Simulation summary

Calculations on the (100) surface of UBiTe (P4/nmm) (8.7 Å film) with vdW-DF2 (remark: doubtful: it includes the strain energy of another functional's geometry) yield a surface energy of 0.42 J/m2.
Calculations on the (100) surface plane of Ca1 La2 N4 Th1 (I4/mmm, #139) (7.7 Å thick film) with r2SCAN+D4 yield a surface energy of 0.90 J/m2.
With DFT-LDA, we obtain for the (001) surface plane of Na1 O2 S1 (P2/c, #13) (11.5 Å thick film) (remark: doubtful: it includes the strain energy of another functional's geometry) a surface energy of 0.64 J/m2.
Calculations on the (110) surface plane of Al1 Mg1 Ni2 (P4/mmm, #123) (6.1 Å thick film) with DFT (PBEsol) yield a surface energy of 1.62 J/m2.
Calculations on the (10-11) surface plane of O12 Sc6 Te1 (R-3, #148) (11.8 Å thick film) with MACE-MPA-0+D3(BJ) (machine-learned potential) yield a surface energy of 1.63 J/m2.
Calculations on the (001) surface of InGa2AlS6 (C2/c) (6.2 Å film) with r2SCAN meta-GGA yield a surface energy of 0.38 J/m2.
With r2SCAN meta-GGA, we obtain for the (110) surface of TiNb (I4/mmm) (11.4 Å film) a surface energy of 2.02 J/m2.
With PET-MAD-S 1.6 (machine-learned potential), we obtain for the (11-20) surface plane of Fr1 O2 Y1 (P6_3/mmc, #194) (8.9 Å thick film) a surface energy of 0.52 J/m2.
Calculations on the (110) surface plane of Bi1 Ga1 Se3 (P2_1/m, #11) (13.9 Å thick film) with SOGGA (remark: doubtful: it includes the strain energy of another functional's geometry) yield a surface energy of 0.26 J/m2.
Calculations on the (110) surface plane of Al5 Ni4 Ru1 (P4/mmm, #123) (8.2 Å thick film) with r2SCAN+rVV10 yield a surface energy of 2.10 J/m2.
With DFT (PBEsol), we obtain for the (001) surface plane of O6 Pb2 Ru1 Sr1 (P2_1/c, #14) (4.1 Å thick film) a surface energy of 0.67 J/m2.
Calculations on the (11-20) surface plane of Ag2 Au1 In1 (P3m1, #156) (7.5 Å thick film) with PET-OMAD-S (machine-learned potential) yield a surface energy of 0.77 J/m2.
With HSEsol, we obtain for the (10-10) surface plane of Ga1 O1 Sc3 (P6_3/mmc, #194) (10.5 Å thick film) (remark: doubtful: it includes the strain energy of another functional's geometry) a surface energy of 1.38 J/m2.
Calculations on the (110) surface plane of Pd5 Zr3 (P4/mmm, #123) (7.3 Å thick film) with DFT (PBEsol) yield a surface energy of 1.62 J/m2.
Calculations on the (100) surface plane of Ca1 Ga2 Ge1 Pd1 (I4mm, #107) (6.2 Å thick film) with DFT-LDA (remark: doubtful: it includes the strain energy of another functional's geometry) yield a surface energy of 1.18 J/m2.
With HSE06 hybrid DFT, we obtain for the (100) surface of YRu2GeSi (I4mm) (4.2 Å film) (remark: doubtful: it includes the strain energy of another functional's geometry) a surface energy of 2.25 J/m2.
Calculations on the (100) surface plane of In1 Sn1 Sr2 (P2_1/m, #11) (6.2 Å thick film) with rev-vdW-DF2 (remark: doubtful: it includes the strain energy of another functional's geometry) yield a surface energy of 0.72 J/m2.
Calculations on the (11-20) surface plane of Bi1 P1 Ti2 (P6_3/mmc, #194) (7.3 Å thick film) with HSE06 hybrid DFT (remark: doubtful: it includes the strain energy of another functional's geometry) yield a surface energy of 1.46 J/m2.
With vdW-DF2, we obtain for the (100) surface plane of Al1 Cu2 In1 Se4 (I-42m, #121) (5.7 Å thick film) (remark: doubtful: it includes the strain energy of another functional's geometry) a surface energy of 0.44 J/m2.
With PET-OMat-S (machine-learned potential), we obtain for the (10-10) surface plane of tantalum arsenide (P6_3/mmc, #194) (8.7 Å thick film) a surface energy of 1.30 J/m2.
Calculations on the (0001) surface plane of hexagonal uranium sesquinitride (11.3 Å thick film) with r2SCAN meta-GGA (remark: doubtful: it includes the strain energy of another functional's geometry) yield a surface energy of 1.14 J/m2.
With r2SCAN meta-GGA, we obtain for the (10-10) surface plane of Ge2 In3 Mg3 Ni1 (P-62m, #189) (6.3 Å thick film) a surface energy of 0.71 J/m2.
With r2SCAN+SOC, we obtain for the (11-20) surface plane of La2 Rh1 (R-3m, #166) (6.4 Å thick film) (remark: doubtful: it includes the strain energy of another functional's geometry) a surface energy of 0.93 J/m2.
With r2SCAN meta-GGA, we obtain for the (11-20) surface plane of Cl1 Cs1 F6 (R-3, #148) (15.8 Å thick film) a surface energy of 0.09 J/m2.